Mo₃V₃Ge₂ (No. 155) was studied in r2SCAN+rVV10, where its enthalpy of formation equals -0.38 eV per atom.
Within r2SCAN+rVV10, the tetragonal AlInP₂(100) [zincblende (110)]/hexagonal MoSe₂(0001) interface, lattice match 2 is found to have a work of separation per unit area of 0.268 J/m2, a shortest interatomic distance across the interface of 3.32 Å and an interfacial dipole energy of 0.0361 eV.
In0.4375Al0.5625As/AlAs on GaAs(001) was studied in HSE06+SOC, where its conduction band discontinuity ΔEc (positive if higher in AlAs) equals -0.0886 eV, its valence band discontinuity ΔEv (positive if higher in In₀.₄₃₇₅Al₀.₅₆₂₅As) equals 0.391 eV, its calculated Eg(In₀.₄₃₇₅Al₀.₅₆₂₅As) equals 1.67 eV and its calculated Eg(AlAs) equals 1.97 eV.
the orthorhombic PdSi(011)/marcasite-type NiSb₂(010) interface was studied in r2SCAN+rVV10, where its work of separation per unit area equals 1.53 J/m2, its shortest interatomic distance across the interface equals 2.18 Å and its contact potential difference equals 0.143 eV.
Within r2SCAN+rVV10, a vertical CdPSe₃/GeSe heterostructure of monolayers is found to have an Eb of 16.8 meV Å⁻², an interface spacing of 3.38 Å and an interface dipole potential step of -0.0502 eV.
a Tl(0001) coating on baddeleyite-structured HfO₂(111) was studied in r2SCAN+rVV10 (remark: this method failed a lab check: a work of adhesion's change between two substrates), where its interface separation energy equals 0.470 J/m2, its work of adhesion (capped at twice the metal surface energy) equals 0.467 J/m2 and its wetting angle θ equals 90.3 °.
Pmn21 Ag3AsS4(010) on I-42d CuInS2(101) was studied in r2SCAN+rVV10, where its work of separation per unit area equals 0.453 J/m2, its shortest interatomic distance across the interface equals 2.11 Å and its interfacial dipole energy equals 0.108 eV.
Within r2SCAN+rVV10, I4/mcm Zr2Si(001) on P-6m2 WC(10-10) is found to have a work of separation per unit area of 4.86 J/m2, a shortest interatomic distance across the interface of 2.27 Å and a contact potential difference of -1.26 eV.
the orthorhombic Rb₂P₃(111)/cubic ZnTe(110) interface was studied in r2SCAN+rVV10, where its work of separation per unit area equals 0.419 J/m2, its shortest interatomic distance across the interface equals 2.36 Å and its interfacial dipole energy equals -1.88 eV.
Within DFT (r2SCAN), monoclinic zirconium oxide (No. 14) (species: Mg, start: crystal) is found to have a −ΔE for reaction with Mg(s) of 0.53 eV per Mg atom and a mass of Mg taken up in step 1 relative to initial sample mass of 19.7 %.
Within r2SCAN+rVV10, the tetragonal W₂B(001)/cubic LaMg(100) interface is found to have a work of separation per unit area of 3.12 J/m2, a shortest interatomic distance across the interface of 3.00 Å and a contact potential difference of 2.61 eV.
Within r2SCAN+rVV10, an In(101) coating on SrSnO₃(001) (remark: this method failed a lab check: a work of adhesion's change between two substrates) is found to have an interface separation energy of 1.12 J/m2, a work of adhesion (capped at twice the metal surface energy) of 1.03 J/m2 and a wetting angle θ of 0 °.
Imma BaAg2(011) on C2/c Y2SiO5(10-1) was studied in r2SCAN+rVV10 (remark: this method failed a lab check: work of separation), where its work of separation per unit area equals 0.797 J/m2.
Within r2SCAN+rVV10 with HSE06 band edges, a vertical PtSSe/WTeSe heterostructure of monolayers is found to have a conduction band discontinuity ΔEc (positive if higher in PtSSe) of 0.00719 eV.
Within r2SCAN+rVV10, the cubic CoSi(110)/hexagonal Ru(10-10) interface, lattice match 2 is found to have a work of separation per unit area of 4.46 J/m2, a shortest interatomic distance across the interface of 2.29 Å and a contact potential difference of 0.228 eV.
Within r2SCAN+rVV10 with HSE06 band edges, the cubic ZrRu(110)/trigonal Se(10-10) interface (remark: this method failed a lab check: a barrier's change between two metals on one substrate) is found to have an electron barrier height of 0.882 eV and a hole barrier height of 0.693 eV.